formula  space group  system  theory  remark  work function [eV]
ScPd  Cmcm, no. 63  (110) face, film 9.4 angstroms in thickness  DFT-PBEsol  -  2.8
Mg2Pd2Ga3  -  (001) film, about 12 Å thick (on the ordered crystal's own axes), with Al for the outermost Ga  DFT-PBEsol  -  3.8
Sr2PtIn6  P-3m1, no. 164  (10-10) face, film 11.2 angstroms in thickness  rev-vdW-DF2  -  3.3
MgPd3Cu2  P-3m1, no. 164  (10-10) face, film 3.7 angstroms in thickness  hybrid DFT (HSE06)  doubtful: the k-mesh, or the interpolation on it, may be too coarse  4.6